Simulation summary

monoclinic hafnium oxide, native oxygen interstitial, defect charge 0, O site with CN = 3, host d(O–Hf) = 2.04–2.14 Å by r²SCAN (remark: such values missed their lab check, which had only other elements; the frozen core may make Hf's shifts 10 to 20% too large) => initial-state chemical shift of the hafnium 4f binding energy for one atom 2.2 Å from the centre of the defect, referenced to the perfect lattice 0.30 eV, initial-state chemical shift of the hafnium 4f binding energy for one atom 2.3 Å from the centre of the defect, referenced to the perfect lattice 0.20 eV, initial-state chemical shift of the hafnium 4f binding energy for one atom 2.5 Å from the centre of the defect, referenced to the perfect lattice 0.26 eV, initial-state EB(defective) − EB(pristine) for Hf 4f, averaged over 2 atoms 3.1 Å from the defect center 0.04 eV, initial-state chemical shift of the hafnium 4f binding energy for one atom 3.3 Å from the centre of the defect, referenced to the perfect lattice 0.03 eV